Relaxed structures from a DFT study of the aqueous cleavage of the Si-Si bond of Si(OH)2-Si on an edge of a ten-atom cage cut from silicon and capped with H, as on a (100) face (a cluster model of silicon) by HF with H3O⁺; 3 further explicit waters, its parts already together

They can include metastable forms and fragments. Learned potentials proposed many of the starting structures.

The reactants' complex (1 F, 26 H, 6 O and 10 Si atoms, charge +1, singlet), relaxed in B3LYP-D4 in a continuum of water:
43
pbc="F F F"
O -1.294 0.47 1.929
Si -0.324 0.992 0.662
O 1.077 1.677 1.277
Si 0.318 -0.93 -0.507
Si 1.674 -0.264 -2.302
Si 0.497 1.227 -3.681
Si -1.449 0.177 -4.473
Si -2.82 -0.451 -2.673
Si -1.646 -1.946 -1.293
Si -3.423 1.465 -1.457
Si -1.489 2.538 -0.67
Si -0.097 3.143 -2.461
F 1.33 0.133 4.895
O -0.463 -1.151 3.858
O 0.783 -3.168 2.908
O 3.204 -2.025 2.141
O 2.707 0.433 2.973
H -1.924 1.09 2.333
H 1.075 2.615 1.533
H 1.059 -1.853 0.394
H 2.078 -1.461 -3.089
H 2.909 0.385 -1.78
H 1.358 1.623 -4.833
H -1.08 -1.029 -5.266
H -2.192 1.107 -5.369
H -4.052 -1.117 -3.188
H -2.492 -2.354 -0.139
H -1.3 -3.169 -2.068
H -4.191 2.393 -2.332
H -4.288 1.092 -0.304
H -1.84 3.729 0.157
H 1.124 3.816 -1.936
H -0.811 4.103 -3.346
H 0.284 -0.595 4.343
H 4.003 -2.409 2.538
H -0.809 -0.578 3.11
H 0.002 -1.973 3.442
H 1.654 -2.828 2.594
H 0.354 -3.536 2.119
H 2.097 0.307 3.871
H 3.338 -2.087 1.18
H 2.924 -0.484 2.62
H 2.135 0.893 2.292

The products' complex (1 F, 26 H, 6 O and 10 Si atoms, charge +1, singlet), relaxed in B3LYP-D4 in a continuum of water:
43
pbc="F F F"
O 0.36 0.429 -2.651
Si -1.126 0.858 -2.133
O -0.908 2.235 -1.251
Si -2.486 -0.736 -1.08
Si -3.604 0.403 0.648
Si -2.386 0.46 2.653
Si -2.056 -1.769 3.312
Si -0.593 -2.806 1.798
Si -1.491 -2.75 -0.377
Si 1.506 -1.773 1.995
Si 1.342 0.471 1.349
Si -0.333 1.602 2.546
F -1.93 1.325 -3.467
O 3.915 0.102 -1.418
O 2.515 1.963 -2.438
O 1.919 -1.665 -2.156
O 1.498 3.508 -0.694
H 0.817 -0.431 -2.424
H 1 0.466 -0.09
H -3.487 -1.101 -2.124
H -3.916 1.782 0.177
H -4.894 -0.292 0.915
H -3.236 1.153 3.666
H -1.472 -1.828 4.68
H -3.365 -2.478 3.337
H -0.453 -4.25 2.15
H -0.469 -3.178 -1.371
H -2.595 -3.751 -0.414
H 1.948 -1.883 3.413
H 2.508 -2.474 1.144
H 2.64 1.178 1.518
H -0.54 2.963 1.979
H 0.138 1.768 3.951
H 1.468 4.443 -0.95
H 3.308 -0.645 -1.639
H 4.743 -0.084 -1.889
H 3.158 1.273 -2.007
H 1.685 1.437 -2.644
H 2.212 2.642 -1.72
H 2.1 -2.153 -2.975
H 1.656 -2.344 -1.513
H -1.679 2.764 -0.99
H 0.581 3.169 -0.814

The reactants' complex (1 F, 26 H, 6 O and 10 Si atoms, charge +1, singlet), relaxed in B3LYP-D4 in a continuum of water:
43
pbc="F F F"
O -0.338 -0.127 2.256
Si -0.227 0.703 0.799
O 1.11 1.705 0.82
Si 0.185 -0.887 -0.868
Si -1.655 -2.341 -0.951
Si -3.616 -1.124 -1.387
Si -3.384 0.015 -3.428
Si -1.564 1.496 -3.326
Si 0.398 0.28 -2.892
Si -1.94 3.06 -1.615
Si -2.191 1.939 0.432
Si -3.988 0.433 0.331
F 2.688 -3.131 1.62
O 3.662 0.769 1.171
O 1.557 -1.591 3.322
O 4.077 -1.719 0.321
O 3.349 0.111 3.786
H -0.818 0.282 2.996
H 1.053 2.571 1.255
H 1.434 -1.635 -0.564
H -1.443 -3.347 -2.028
H -1.779 -3.067 0.342
H -4.773 -2.062 -1.464
H -3.172 -0.966 -4.528
H -4.632 0.773 -3.723
H -1.426 2.211 -4.628
H 0.643 -0.682 -4.002
H 1.565 1.201 -2.814
H -0.796 4.008 -1.525
H -3.169 3.845 -1.914
H -2.374 2.91 1.55
H -4.122 -0.269 1.638
H -5.252 1.175 0.073
H 1.944 -2.226 2.643
H 2.768 1.142 0.974
H 4.304 1.429 0.867
H 3.915 -0.767 0.588
H 0.809 -1.071 2.885
H 2.313 -0.899 3.555
H 3.827 -1.78 -0.616
H 3.311 -2.496 1.013
H 3.594 0.412 2.873
H 4.152 -0.284 4.161

An intermediate (1 F, 26 H, 6 O and 10 Si atoms, charge +1, singlet), relaxed in B3LYP-D4 in a continuum of water:
43
pbc="F F F"
O 1.191 0.092 -1.601
Si 0.718 0.296 0.043
O 0.428 1.92 0.539
Si 0.905 -1.48 1.609
Si -0.553 -1.251 3.439
Si -2.8 -1.468 2.808
Si -3.121 -3.582 1.839
Si -1.738 -3.81 -0.043
Si 0.497 -3.575 0.623
Si -2.199 -2.084 -1.559
Si -1.691 -0.025 -0.549
Si -3.227 0.194 1.215
F 2.412 0.631 0.361
O 2.698 1.751 -2.808
O 3.996 2.474 -0.658
O 1.821 3.874 -0.316
O 1.162 3.9 -2.877
H 2.102 1.043 -2.338
H 4.931 2.613 -0.439
H 2.278 -1.569 2.195
H -0.348 0.077 4.086
H -0.212 -2.288 4.455
H -3.684 -1.32 4.002
H -4.549 -3.744 1.441
H -2.812 -4.65 2.832
H -1.95 -5.151 -0.665
H 0.843 -4.646 1.602
H 1.388 -3.76 -0.558
H -1.358 -2.283 -2.776
H -3.622 -2.162 -2.001
H -2.108 1.012 -1.556
H -4.64 0.098 0.743
H -3.081 1.529 1.869
H 0.497 -0.175 -2.222
H -0.496 2.21 0.548
H 2.109 2.554 -2.961
H 3.365 2.04 -2.107
H 2.758 3.502 -0.387
H 3.664 1.714 -0.126
H 1.512 3.997 -1.267
H 1.252 3.098 0.072
H 0.223 3.752 -3.082
H 1.439 4.654 -3.424
